| formula | symmetry | system | method | result |
|---|---|---|---|---|
| Zr2SnB | R-3m | - | TASK | density of electronic states g(E) within roughly 0.2 eV on either side of the Fermi level 0.253 states/eV per atom |
| SrTaB4 | P6/mmm | - | TPSS | density of electronic states g(E) within roughly 0.2 eV on either side of the Fermi level 0.266 states/eV per atom |
| Hf3Ti2In3 | Immm | [001]–[100] shear strain: +1.2% | HSE | density of electronic states g(E) within roughly 0.2 eV on either side of the Fermi level 0.530 states/eV per atom; E_strain 0.686 meV/atom; τ 0.901 GPa |
| AgZn5 | Cmmm | - | GGA-PBEsol | density of electronic states g(E) within roughly 0.2 eV on either side of the Fermi level 0.288 states/eV per atom; ΔE relative to P-62m 44.33 meV/atom |